Calculated properties

With DFT (PBEsol), we obtain for Y6GaAlN8 (space group P3m1) (on the lattice of In6GaAlN8) a hole mass (harmonic mean over directions) of 1.359 m_e.